DFT results

r2SCAN+rVV10 gives a shorted capacitor of tetragonal (P4mm) PbZr0.5Ti0.5O3 (001) between Co-ended CoAl(001) electrodes (17 cation planes thick, ending in PbO, ordered alloy, CsCl-type CoAl strained to fit the film, abrupt single-domain model, planes counted from the interface that the polarization points away from) (remark: not checked against measurements) a density of states at the Fermi level in cation plane 7 of 2.7e-05 per eV per cation, a density of states at the Fermi level in cation plane 8 of 2e-06 per eV per cation, a density of states at the Fermi level in cation plane 9 of 6.9e-06 per eV per cation, a density of states at the Fermi level in cation plane 10 of 2.3e-06 per eV per cation, a density of states at the Fermi level in cation plane 11 of 4.1e-05 per eV per cation and a density of states at the Fermi level in cation plane 12 of 6.8e-05 per eV per cation.

r2SCAN+rVV10 predicts that a shorted capacitor of polar (Pca21) ZrO2 (001) between W(110) electrodes (8 cation planes thick, bcc W strained to fit the film, abrupt single-domain model, polarization counted from cubic fluorite, with 1/2 H added for each outermost cation at its top interface, polarized toward the top interface, planes counted from the interface that the polarization points away from) (remark: not checked against measurements) has a density of states at the Fermi level in cation plane 7 of 0.0069 per eV per cation and a density of states at the Fermi level in cation plane 8 of 0.15 per eV per cation.

r2SCAN+rVV10 gives a ferroelectric o-phase (Pca21) Hf0.5Zr0.5O2 (001) layer between two grounded Mo (110) contacts (8 cation planes thick, ordered alloy, bcc Mo strained to fit the film, abrupt single-domain model, polarization counted from cubic fluorite, with Ru in place of the metal of the electrode's first plane at its top interface, polarized toward the top interface, planes counted from the interface that the polarization points away from) (remark: not checked against measurements; an electrode reconstructed) a density of states at the Fermi level in cation plane 7 of 0.0054 per eV per cation and a density of states at the Fermi level in cation plane 8 of 0.12 per eV per cation.

r2SCAN+rVV10 gives a short-circuited Mo(110)/wurtzite Al0.67Sc0.33N(0001)/Mo(110) capacitor (8 cation planes thick, ordered alloy with zigzag chains of the rarer cation, bcc Mo strained to fit the film, abrupt single-domain model, with W in place of the metal of the electrode's first plane at its top interface, polarized toward the top interface, planes counted from the interface that the polarization points away from) (remark: not checked against measurements) a density of states at the Fermi level in cation plane 7 of 0.0090 per eV per cation and a density of states at the Fermi level in cation plane 8 of 0.040 per eV per cation.